Simulation summary

a shorted capacitor of polar (Pca21) Hf0.5Zr0.5O2 (111) between Ir(111) electrodes, 6 cation planes thick, ordered alloy, fcc Ir strained to fit the film, abrupt single-domain model, polarization counted from cubic fluorite, with 1/2 N added for each outermost cation at its top interface, polarized away from the top interface / PBEsol with a finer k-mesh on r2SCAN+rVV10 geometries (remark: the same calculation in HSE06 missed its lab check) / electron barrier (interface that the polarization points away from): 2.46 eV / electron barrier (interface that the polarization points toward): 2.01 eV / hole barrier (interface that the polarization points away from): 1.55 eV / hole barrier (interface that the polarization points toward): 2.00 eV
short-circuited RuAl(110)/Hf<sub>0.5</sub>Zr<sub>0.5</sub>O<sub>2</sub>(001)/RuAl(110) capacitor with a ferroelectric Pca2_1 film, 8 cation planes thick, ordered alloy, CsCl-type RuAl strained to fit the film, abrupt single-domain model, polarization counted from cubic fluorite, with 1/2 O added for each outermost cation at its top interface, polarized away from the top interface / spin-polarized r2SCAN+rVV10 on geometries relaxed without spin (remark: the same calculation in HSE06 missed its lab check) / electron barrier (interface that the polarization points away from): 1.66 eV / electron barrier (interface that the polarization points toward): 1.69 eV / hole barrier (interface that the polarization points away from): 2.96 eV / hole barrier (interface that the polarization points toward): 2.93 eV
tetragonal PbZr<sub>0.5</sub>Ti<sub>0.5</sub>O<sub>3</sub>(001) thin film (space group P4mm) with platinum (001) top and bottom electrodes shorted together, 16 cation planes thick, ending in (Zr,Ti)O2 below and PbO above, ordered alloy, fcc Pt strained to fit the film, abrupt single-domain model, polarized away from the top interface / r2SCAN+rVV10 (remark: the same calculation in HSE06 missed its lab check) / electron barrier (interface that the polarization points away from): 2.02 eV / electron barrier (interface that the polarization points toward): 0.94 eV / hole barrier (interface that the polarization points away from): 0.80 eV / hole barrier (interface that the polarization points toward): 1.88 eV
a shorted capacitor of polar (Pca21) Hf0.5Zr0.5O2 (001) between N-ended TiN(111) electrodes, 8 cation planes thick, ordered alloy, rock-salt TiN strained to fit the film, abrupt single-domain model, polarization counted from cubic fluorite, with 1/2 O added for each outermost cation at its top interface, polarized away from the top interface / PBEsol on r2SCAN+rVV10 geometries (remark: the same calculation in HSE06 missed its lab check; an electrode reconstructed) / electron barrier (interface that the polarization points away from): 2.81 eV / electron barrier (interface that the polarization points toward): 3.99 eV / hole barrier (interface that the polarization points away from): 1.27 eV / hole barrier (interface that the polarization points toward): 0.09 eV
a shorted capacitor of polar (Pca21) Hf0.5Zr0.5O2 (001) between Mo(110) electrodes, 8 cation planes thick, ordered alloy, bcc Mo strained to fit the film, abrupt single-domain model, polarization counted from cubic fluorite, with Mg in place of all the outermost cations and 1 O removed for each outermost cation at its top interface, polarized away from the top interface / PBEsol with a finer k-mesh on r2SCAN+rVV10 geometries (remark: the same calculation in HSE06 missed its lab check; the film became distorted at an interface) / electron barrier (interface that the polarization points away from): 2.22 eV / electron barrier (interface that the polarization points toward): 1.16 eV / hole barrier (interface that the polarization points away from): 1.83 eV / hole barrier (interface that the polarization points toward): 2.89 eV
ferroelectric Pca2_1 Hf<sub>0.5</sub>Zr<sub>0.5</sub>O<sub>2</sub>(001) film sandwiched between W(110) electrodes under short-circuit conditions, 8 cation planes thick, ordered alloy, bcc W strained to fit the film, single domain, polarization counted from cubic fluorite, with Sn in place of all the outermost cations at its top interface, polarized away from the top interface / r2SCAN+rVV10 (remark: the same calculation in HSE06 missed its lab check; an interface reacted) / electron barrier (interface that the polarization points away from): 2.33 eV / electron barrier (interface that the polarization points toward): 2.11 eV / hole barrier (interface that the polarization points away from): 2.29 eV / hole barrier (interface that the polarization points toward): 2.51 eV
a shorted capacitor of tetragonal (P4mm) KNbO3 (001) between Co-ended CoAl(001) electrodes, 16 cation planes thick, ending in NbO2 below and KO above, CsCl-type CoAl strained to fit the film, abrupt single-domain model, polarized toward the top interface / LDA on r2SCAN+rVV10 geometries (remark: the same calculation in HSE06 missed its lab check; carriers spilled into the film in r2SCAN+rVV10, so barriers and fields reflect a pinned band edge, not the interface) / electron barrier (interface that the polarization points away from): 0.26 eV / electron barrier (interface that the polarization points toward): -0.23 eV / hole barrier (interface that the polarization points away from): 1.26 eV / hole barrier (interface that the polarization points toward): 1.75 eV
ferroelectric Pca2_1 Hf<sub>0.5</sub>Zr<sub>0.5</sub>O<sub>2</sub>(111) film sandwiched between Ru(0001) electrodes under short-circuit conditions, 6 cation planes thick, ordered alloy, hcp Ru strained to fit the film, abrupt single-domain model, polarization counted from cubic fluorite, with Ta in place of the metal of the electrode's first plane at its top interface, polarized away from the top interface / PBEsol on r2SCAN+rVV10 geometries (remark: the same calculation in HSE06 missed its lab check; an electrode reconstructed) / electron barrier (interface that the polarization points away from): 1.05 eV / electron barrier (interface that the polarization points toward): 1.75 eV / hole barrier (interface that the polarization points away from): 2.96 eV / hole barrier (interface that the polarization points toward): 2.27 eV